Compound & Symmetry & System & Theory & Remark & Result \\
\hline
cubic Ni-Pd-Cu-Sn compound NiPd₇Cu₄Sn₄ & P4̄3m & - & DFT-r2SCAN & - & D(E) averaged from about 0.4 eV below to about 0.4 eV above EF 0.415 states/eV per atom \\
YPt2GaSi & P4/nmm & (100) surface, 8.3 Å film & DFT-r2SCAN & - & mean distance to the closest neighbouring atom 2.527 Å; distance between the top and bottom atomic planes of the slab 6.580 Å; minimum distance between any two atoms 2.335 Å \\
wurtzite-stannite Cu2HgGeS4 & Pmn21 & Ga substituting for Ge, 1 in 4 & DFT-PBEsol & - & ΔE_sub -0.64 eV \\
rhombohedral SrNbO₃ (strontium niobium oxide) & R3̄c & neutral Sr vacancy, 40-atom supercell, referenced to the pure elements & DFT-PBEsol & doubtful & formation energy E_f 2.04 eV \\
monoclinic YCuSe₂ (yttrium copper selenide) & P2₁/c & neutral Cu vacancy, 32-atom supercell, referenced to the pure elements & PET-OMAD-S (machine-learned potential) & - & formation energy E_f 0.10 eV \\
tetragonal CaZrIr₄Si₄ (calcium zirconium iridium silicide) & P4/mmm & Si-site Ge (site 2 of 2), 1-in-16 replacement & DFT-PBEsol & - & ΔE_sub 0.69 eV \\
tetragonal Ti-Ni-Al compound TiNi₃Al₄ (100) & I4/mmm & 9.7 Å slab & DFT-HSE06 & doubtful & work function 4.45 eV \\
hexagonal Mg-Y-Mn compound Mg₁₄YMn & P6̄m2 & - & WC & - & D(E) averaged from about 0.4 eV below to about 0.4 eV above EF 0.554 states/eV per atom; spin polarisation of the electronic states near the Fermi level -17.14 %; largest local magnetic moment (spin contribution) 4.095 μB \\